Q: What does vdW-DF-cx give for SbTeSe4 (P2/m)?
A: The density is 5.96 g/cm³, the energy above competing phases is 33 meV/atom and the states at Fermi level is 0.34 per eV per atom.